{"formula": "cesium zinc protactinium oxide (Cs3Zn2PaO6)", "sg": "P-3m1, #164", "xc": "r2SCAN", "number of 5p electrons per cesium atom in filled states": 5.9, "occupied Cs 5p band center relative to the valence band maximum [eV]": -7.89, "number of 3d electrons per zinc atom in filled states": 9.9, "occupied Zn 3d band center relative to the valence band maximum [eV]": -5.30, "number of 6d electrons per protactinium atom in filled states": 1.7, "occupied Pa 6d band center relative to the valence band maximum [eV]": -2.90}
{"formula": "Y3Ag2Zn7", "sg": "R-3m", "xc": "r2SCAN", "number of 4d electrons per yttrium atom in filled states": 2.6, "DOS-weighted average of E − E_F over occupied Y 4d states [eV]": -1.90, "number of 4d electrons per silver atom in filled states": 9.8, "DOS-weighted average of E − E_F over occupied Ag 4d states [eV]": -5.30, "number of 3d electrons per zinc atom in filled states": 10, "DOS-weighted average of E − E_F over occupied Zn 3d states [eV]": -7.40}
{"formula": "Hf2ON2", "sg": "P1, #1", "xc": "r2SCAN", "number of 5d electrons per hafnium atom in filled states": 1.9, "occupied Hf 5d band center relative to the valence band maximum [eV]": -3.43, "number of 2p electrons per oxygen atom in filled states": 5.0, "occupied O 2p band center relative to the valence band maximum [eV]": -4.25, "number of 2p electrons per nitrogen atom in filled states": 4.2, "occupied N 2p band center relative to the valence band maximum [eV]": -2.27}
{"formula": "Bi9I2", "sg": "P21/m", "xc": "r2SCAN+rVV10", "number of 6s electrons per bismuth atom in filled states": 1.9, "DOS-weighted average of E − E_F over occupied Bi 6s states [eV]": -10.47, "number of 6p electrons per bismuth atom in filled states": 3.0, "DOS-weighted average of E − E_F over occupied Bi 6p states [eV]": -2.26, "number of 5p electrons per iodine atom in filled states": 5.3, "DOS-weighted average of E − E_F over occupied I 5p states [eV]": -2.56}
{"formula": "Ga6(BO3)5F3", "sg": "P63/m", "xc": "r2SCAN", "number of 4s electrons per gallium atom in filled states": 0.5, "occupied Ga 4s band center relative to the valence band maximum [eV]": -6.12, "number of 4p electrons per gallium atom in filled states": 0.7, "occupied Ga 4p band center relative to the valence band maximum [eV]": -4.05, "number of 2p electrons per boron atom in filled states": 1.0, "occupied B 2p band center relative to the valence band maximum [eV]": -4.01}
{"formula": "Sr2LaPaBi4 intermetallic", "sg": "P2/m, #10", "xc": "r2SCAN+rVV10", "number of 6s electrons per bismuth atom in filled states": 1.7, "occupied Bi 6s band center relative to the valence band maximum [eV]": -10.13, "number of 6p electrons per bismuth atom in filled states": 4.0, "occupied Bi 6p band center relative to the valence band maximum [eV]": -1.57}
{"formula": "Rh4IrAl5 intermetallic", "sg": "P4/mmm, #123", "xc": "r2SCAN", "number of 4d electrons per rhodium atom in filled states": 8.5, "DOS-weighted average of E − E_F over occupied Rh 4d states [eV]": -3.64, "number of 5d electrons per iridium atom in filled states": 8.2, "DOS-weighted average of E − E_F over occupied Ir 5d states [eV]": -4.04, "number of 3p electrons per aluminum atom in filled states": 2.1, "DOS-weighted average of E − E_F over occupied Al 3p states [eV]": -5.05}
{"formula": "Y5RuIn4 intermetallic", "sg": "P4/mmm, #123", "xc": "r2SCAN", "number of 5p electrons per indium atom in filled states": 2.2, "DOS-weighted average of E − E_F over occupied In 5p states [eV]": -2.15}
{"formula": "lithium beryllium hydride (Li2BeH4)", "sg": "I-42m, #121", "xc": "r2SCAN", "number of 1s electrons per hydrogen atom in filled states": 1.2, "occupied H 1s band center relative to the valence band maximum [eV]": -2.18}
{"formula": "scandium hafnium phosphide (ScHf5P6)", "sg": "C2/m, #12", "xc": "r2SCAN", "number of 3d electrons per scandium atom in filled states": 1.9, "DOS-weighted average of E − E_F over occupied Sc 3d states [eV]": -3.51, "number of 5d electrons per hafnium atom in filled states": 3.1, "number of 3p electrons per phosphorus atom in filled states": 3.9, "DOS-weighted average of E − E_F over occupied P 3p states [eV]": -4.38}
{"formula": "YZn2Ge2", "sg": "Cmcm", "xc": "r2SCAN", "number of 4p electrons per germanium atom in filled states": 3.0, "DOS-weighted average of E − E_F over occupied Ge 4p states [eV]": -2.66}
{"formula": "barium silver germanide (Ba2AgGe3)", "sg": "Fddd, #70", "xc": "r2SCAN", "number of 5p electrons per barium atom in filled states": 6.0, "DOS-weighted average of E − E_F over occupied Ba 5p states [eV]": -13.83, "number of 4d electrons per silver atom in filled states": 9.8, "DOS-weighted average of E − E_F over occupied Ag 4d states [eV]": -5.22, "number of 4s electrons per germanium atom in filled states": 1.5, "DOS-weighted average of E − E_F over occupied Ge 4s states [eV]": -8.52}
{"formula": "Sc5CoCu2 intermetallic", "sg": "Pbam, #55", "xc": "r2SCAN", "number of 3d electrons per scandium atom in filled states": 1.9, "DOS-weighted average of E − E_F over occupied Sc 3d states [eV]": -1.53, "number of 3d electrons per cobalt atom in filled states": 8.0, "DOS-weighted average of E − E_F over occupied Co 3d states [eV]": -1.81, "number of 3d electrons per copper atom in filled states": 9.7, "DOS-weighted average of E − E_F over occupied Cu 3d states [eV]": -3.31}
{"formula": "strontium zinc germanide (SrZnGe3)", "sg": "I4mm, #107", "xc": "r2SCAN", "number of 3d electrons per zinc atom in filled states": 9.9, "DOS-weighted average of E − E_F over occupied Zn 3d states [eV]": -7.80, "number of 4s electrons per germanium atom in filled states": 1.6, "DOS-weighted average of E − E_F over occupied Ge 4s states [eV]": -8.42, "number of 4p electrons per germanium atom in filled states": 3.1, "DOS-weighted average of E − E_F over occupied Ge 4p states [eV]": -3.35}
{"formula": "CrP4O12", "sg": "C2/c, #15", "xc": "r2SCAN+U", "number of 3d electrons per chromium atom in filled states": 3.9, "DOS-weighted average of E − E_F over occupied Cr 3d states [eV]": -3.16, "number of 3p electrons per phosphorus atom in filled states": 1.1, "DOS-weighted average of E − E_F over occupied P 3p states [eV]": -6.47, "number of 2p electrons per oxygen atom in filled states": 4.9, "DOS-weighted average of E − E_F over occupied O 2p states [eV]": -3.74}
{"formula": "HfRh8 intermetallic", "sg": "I4/mmm, #139", "xc": "r2SCAN", "number of 5d electrons per hafnium atom in filled states": 2.9, "DOS-weighted average of E − E_F over occupied Hf 5d states [eV]": -3.01, "number of 4d electrons per rhodium atom in filled states": 8.2, "DOS-weighted average of E − E_F over occupied Rh 4d states [eV]": -2.80}
{"formula": "Ti5Pd4Pt intermetallic", "sg": "P4/mmm, #123", "xc": "r2SCAN", "number of 3d electrons per titanium atom in filled states": 2.8, "DOS-weighted average of E − E_F over occupied Ti 3d states [eV]": -1.87, "number of 4d electrons per palladium atom in filled states": 9.2, "DOS-weighted average of E − E_F over occupied Pd 4d states [eV]": -3.83, "number of 5d electrons per platinum atom in filled states": 8.9, "DOS-weighted average of E − E_F over occupied Pt 5d states [eV]": -4.26}
{"formula": "ErPtAs", "sg": "P63/mmc", "xc": "r2SCAN", "number of 4p electrons per arsenic atom in filled states": 3.8, "DOS-weighted average of E − E_F over occupied As 4p states [eV]": -4.04}
{"formula": "Rb3AgPu2O9", "sg": "P-3m1", "xc": "r2SCAN+U", "number of 4p electrons per rubidium atom in filled states": 5.9, "occupied Rb 4p band center relative to the valence band maximum [eV]": -9.06, "number of 4d electrons per silver atom in filled states": 9.7, "occupied Ag 4d band center relative to the valence band maximum [eV]": -1.82, "number of 6d electrons per plutonium atom in filled states": 1.7, "occupied Pu 6d band center relative to the valence band maximum [eV]": -3.60}
{"formula": "calcium rhodium gallium phosphide (CaRh2GaP)", "sg": "I4mm, #107", "xc": "r2SCAN", "number of 3p electrons per phosphorus atom in filled states": 3.7, "DOS-weighted average of E − E_F over occupied P 3p states [eV]": -4.81}
{"formula": "Sr2ZnPtO6", "sg": "R-3", "xc": "r2SCAN", "number of 3d electrons per zinc atom in filled states": 9.9, "DOS-weighted average of E − E_F over occupied Zn 3d states [eV]": -4.87, "number of 5d electrons per platinum atom in filled states": 7.1, "DOS-weighted average of E − E_F over occupied Pt 5d states [eV]": -5.18, "number of 2p electrons per oxygen atom in filled states": 5.1, "DOS-weighted average of E − E_F over occupied O 2p states [eV]": -2.58}
{"formula": "Y3Pt2Ag intermetallic", "sg": "Cmmm, #65", "xc": "r2SCAN", "number of 4d electrons per yttrium atom in filled states": 2.1, "DOS-weighted average of E − E_F over occupied Y 4d states [eV]": -2.64, "number of 5d electrons per platinum atom in filled states": 9.0, "DOS-weighted average of E − E_F over occupied Pt 5d states [eV]": -3.45, "number of 4d electrons per silver atom in filled states": 9.7, "DOS-weighted average of E − E_F over occupied Ag 4d states [eV]": -5.45}
{"formula": "Heusler Fe2TiSn", "sg": "Fm-3m, #225", "xc": "r2SCAN", "number of 5p electrons per tin atom in filled states": 3.3, "DOS-weighted average of E − E_F over occupied Sn 5p states [eV]": -3.78}
{"formula": "ScHfRhIr intermetallic", "sg": "F-43m, #216", "xc": "r2SCAN", "number of 3d electrons per scandium atom in filled states": 1.8, "DOS-weighted average of E − E_F over occupied Sc 3d states [eV]": -3.20, "number of 5d electrons per hafnium atom in filled states": 2.9, "DOS-weighted average of E − E_F over occupied Hf 5d states [eV]": -3.46, "number of 4d electrons per rhodium atom in filled states": 8.4, "DOS-weighted average of E − E_F over occupied Rh 4d states [eV]": -3.17}